formula & symmetry & case & method & density of states within about 0.4 eV of the Fermi level [states/eV per atom] \\
\hline
TiCoSi & P$\bar{6}$2m & Ni$_{\mathrm{Co}}$ defect, 1 in 9 & HSE06 & 0.339 \\